Task: estimate the DFT-PBEsol result for Hf$_{2}$Fe$_{3}$Ni$_{4}$ (#12).
Answer: calculated band gap 0.00 eV

Q: What does MACE-MPA-0 (machine-learned potential) give for AuS (P63/mmc) (remark: doubtful: it includes the strain energy of another functional's geometry)?
A: The relative energy E$_{rel}$ (reference: P21/c structure) is 318.1 meV atom⁻¹.

Q: What does DFT-r2SCAN give for Ga4As3N (Pm-3m)?
A: The average volume per atom is 16.9 A^3/atom.

Q: What does DFT-PBEsol give for PtNiAl$_{2}$ (#119)?
A: The frequency of the lowest Γ-point optical mode (negative values denote imaginary frequencies) is 142.1 cm-1.

Task: estimate the LAK result for TiCr$_{5}$Ga$_{2}$ (#115).
Answer: mean density of states in a window of roughly ±0.2 eV centred on E$_{F}$ 0.599 states/eV per atom

Q: What does DFT-PBEsol give for Ta3NbSn2Se12 (P1)?
A: The average volume per atom is 24.6 A^3/atom.

Task: estimate the DFT-PBEsol result for MnCoAl$_{2}$ (#123) (on the lattice of MnCoZn2).
Answer: total magnetic moment per atom 0.77 μB per atom

Q: What does DFT-HSE06 give for K$_{2}$Ti$_{4}$O$_{9}$ (#12) (-2.4% uniaxial strain along [010])?
A: The average volume per atom is 13.3 A^3/atom.

Q: What does DFT (LDA) give for 1T-VTe$_{2}$ (#164) (+3% biaxial strain in the (0001) plane, other dimensions held)?
A: The total magnetic moment per atom is 0.14 μB per atom.

Task: estimate the DFT (LDA) result for ordered Ge$_{0.125}$Si$_{0.875}$ (#121) (remark: without LO-TO splitting).
Answer: highest Γ-point phonon frequency 511 cm-1

Task: estimate the DFT-PBEsol result for ordered Si$_{0.5}$Sn$_{0.5}$ (#82) (+1.6% biaxial strain in the (001) plane, other dimensions held).
Answer: directionally averaged hole effective mass (harmonic mean) 0.077 m_e, E(ε) − E(0) 5.762 meV atom⁻¹ and average in-plane stress (tensile positive) 2.110 GPa

Q: What does DFT-HSE06 give for ordered Hf$_{0.5}$Zr$_{0.5}$Pt$_{6}$In (#139) (+3% biaxial strain in the (110) plane)?
A: The calculated band gap is 0.00 eV.

Task: estimate the DFT-PBEsol result for Cr2CoGe (P4/mmm).
Answer: mass per unit volume 8.594 g/cc, avg. NN distance r$_{NN}$ 2.390 angstrom, a 3.380 angstrom, lattice constant c 3.985 angstrom and average Cr-site bond length (12 nearest neighbors) 2.538 angstrom

Q: What does DFT-PBEsol give for BaSrHgP$_{2}$ (#36)?
A: The average volume per atom is 27.5 A^3/atom.

Q: What does DD-RSH-CAM give for Cs$_{3}$PSeS$_{2}$ (#9)?
A: The calculated band gap is 4.00 eV.

Task: estimate the PET-OMat-S+D3(BJ) (machine-learned potential) result for ordered Ga$_{0.625}$Al$_{0.375}$Se$_{0.625}$S$_{0.375}$ (#156) (at 3 GPa).
Answer: average volume per atom 21.6 A^3/atom

Q: What does DFT-HSE06 give for Hf2ZnAl (Pmmm)?
A: The mean density of states in a window of roughly ±0.2 eV centred on E$_{F}$ is 0.603 states/eV per atom and the ⟨v$_{F}$⟩ is 3.607 10⁵ m/s.

Q: What does DFT-r2SCAN give for AuAgSn$_{4}$ (#12)?
A: The minimum Au–neighbor distance d$_{min}$ is 2.751 angstrom.

Task: estimate the TPSS result for MgAl$_{2}$Se$_{4}$ (#39) (remark: doubtful: it includes the strain energy of another functional's geometry).
Answer: energy per atom referenced to the I-4 atomic arrangement 19.02 meV atom⁻¹

Q: What does MACE-MPA-0 (machine-learned potential) give for PbMnWO$_{6}$ (#149) (on the lattice of BaMnWO6)?
A: The C$_{44}$ is 15.29 GPa, the polycrystalline Poisson's ratio ν (Hill average) is 0.290, the isotropic aggregate V$_{P}$ is 4.032 km/s, the transverse wave speed c$_{T}$ in a polycrystalline solid is 2.193 km/s and the θ$_{D}$ from elastic constants is 293.2 K.

Q: What does MACE-MPA-0 (machine-learned potential) give for Nb8Mn (I4/mmm)?
A: The C$_{44}$ is 20.03 GPa, the polycrystalline Poisson's ratio ν (Hill average) is 0.403, the isotropic aggregate V$_{P}$ is 5.200 km/s, the transverse wave speed c$_{T}$ in a polycrystalline solid is 2.096 km/s and the θ$_{D}$ from elastic constants is 272.7 K.

Q: What does LDA (VWN) give for PdCu$_{4}$Ni$_{2}$ (#2)?
A: The calculated band gap is 0.00 eV.

Q: What does DFT-r2SCAN give for Pb$_{2}$RuTaO$_{6}$ (#123) (at 5 GPa)?
A: The average volume per atom is 12.7 A^3/atom.

Q: What does MGGAC give for Na$_{2}$CdSiSe$_{4}$ (#121)?
A: The absorption edge at α = 10 μm⁻¹ is 3.732 eV, the R at 589 nm is 13.58 %, the real part of the complex refractive index at 589 nm is 2.167, the k at 589 nm is 0.000, the real part of the complex refractive index at 193 nm is 2.221 and the k at 193 nm is 0.946.

Task: estimate the rMS-RPBEl result for Au$_{2}$SnBi (#187) (remark: doubtful: it includes the strain energy of another functional's geometry).
Answer: enthalpy of formation -0.15 eV/atom

Q: What does r2SCAN+rVV10 give for GePtS3Se (Pm)?
A: The average Ge-site bond length (8 nearest neighbors) is 2.698 angstrom.

Task: estimate the SCAN+rVV10 result for FeRh$_{2}$Al (#123) (remark: doubtful: it includes the strain energy of another functional's geometry).
Answer: enthalpy of formation -0.79 eV/atom

Q: What does PBEsol+DMFT give for TiTa$_{2}$NiSi$_{4}$ (#6)?
A: The largest persistent d-electron local moment in the paramagnet is 0.059 μB, the largest instantaneous d-electron local moment is 1.616 μB and the m*/m$_{band}$ is 1.066.

Q: What does DFT (LDA) give for Mg$_{4}$ZnCdSe$_{6}$ (#5) (remark: doubtful: it includes the strain energy of another functional's geometry)?
A: The enthalpy of formation is -0.98 eV/atom.

Task: estimate the DFT (LDA) result for NpCo$_{2}$Ge$_{2}$ (#139).
Answer: total magnetic moment per atom 0.79 μB per atom

Task: estimate the DFT-PBEsol result for CaFeRhP$_{2}$ (#5) (remark: doubtful: it relaxed to a cell whose proportions differ from the given one's by over 8%).
Answer: average volume per atom 14.6 A^3/atom

Task: estimate the DFT-HSE06 result for LuAg7O12 (Im-3).
Answer: mean density of states in a window of roughly ±0.4 eV centred on E$_{F}$ 0.214 states/eV per atom